{"formula": "Pnma ZrPtGe(100) on I41/a SrWO4(001)", "xc": "r²SCAN+rVV10", "remark": "this method failed a lab check: work of separation", "work of separation W_sep [J m-2]": 2.21}